compound & method & V-O distance (new bond in the first product) [Å] & V-O Mayer bond order (new bond in the first product) & Hirshfeld charge on the V in the first product [e] & H-N distance (new bond in the second product) [Å] & H-N Mayer bond order (new bond in the second product) \\
\hline
vapor-phase protonolysis of V(N(CH₃)₂)4 with CH₃OH, yielding V(N(CH₃)₂)3(CH₃O) + HN(CH₃)₂ & ωB97X-D3(BJ) & 1.80 & 0.97 & 0.46 & 1.01 & 0.98 \\